Computed values

Q: What does PBEsol give for the (112̄0) surface plane of ScAlN₂ (#166) (film thickness 6.1 Å)?
A: The E_vac − E_CBM is 2.66 eV.

Q: What does HSEsol give for an atomically thin sheet of InSbSeSTe (remark: doubtful)?
A: The E_vac − E_CBM is 5.05 eV.

Task: estimate the PBE result for the (112̄0) surface plane of Li₂GeWO₆ (#148) (film thickness 7.6 Å).
Answer: E_vac − E_CBM 5.31 eV

Task: estimate the rSCAN result for the (100) surface plane of zirconium dioxide (#29) (film thickness 10.5 Å) (remark: doubtful: a label or description may not fit the structure that was computed).
Answer: E_vac − E_CBM 3.73 eV
When ZrO2 (phase not stated) is measured, the electron affinity is 2.4 eV.

Q: What does HSE06@PBE give for an atomically thin sheet of Bi₃SbSeTe₅ (remark: doubtful)?
A: The E_vac − E_CBM is 4.42 eV.

Task: estimate the PBEsol result for the (11-20) surface of CdHgAsI (R3m) (6.9 Å film).
Answer: E_vac − E_CBM 3.84 eV

Q: What does HSE06@PBE give for an atomically thin sheet of Mo₃S₄Se₂ (#8) (2-layer slab) (remark: doubtful)?
A: The E_vac − E_CBM is 3.34 eV.

Q: What does r2SCAN give for a sheet of Sn3S2Se4?
A: The E_vac − E_CBM is 5.21 eV.

Q: What does r2SCAN give for the (11-20) surface of GaAl4PAs4 (R3m) (8.0 Å film)?
A: The E_vac − E_CBM is 4.12 eV.

Q: What does r2SCAN give for the (010) surface plane of GaAlN₂ (#8) (film thickness 4.8 Å)?
A: The E_vac − E_CBM is 3.73 eV.

Q: What does optB88-vdW give for the (110) surface plane of BaSrO₂ (#123) (film thickness 8.2 Å)?
A: The E_vac − E_CBM is 1.56 eV.

Task: estimate the HSE06@PBE result for an atomically thin sheet of WMoTe₄ (#51) (2-layer slab).
Answer: E_vac − E_CBM 3.42 eV

Q: What does WC give for the (112̄0) surface plane of MgZnSe₂ (#160) (film thickness 10.2 Å)?
A: The E_vac − E_CBM is 3.77 eV.

Task: estimate the vdW-DF2 result for an atomically thin sheet of InGaSSe (#8) (1L) (remark: doubtful).
Answer: E_vac − E_CBM 4.39 eV

Q: What does HSE06 give for the (112̄0) surface plane of AlBN₂ (#156) (film thickness 5.7 Å)?
A: The E_vac − E_CBM is 2.26 eV.

Q: What does PBE give for the (112̄0) surface plane of wurtzite gallium(III) phosphide (#186) (film thickness 5.8 Å)?
A: The E_vac − E_CBM is 4.52 eV.
When GaP (F-43m) is measured, the electron affinity is 3.75 eV.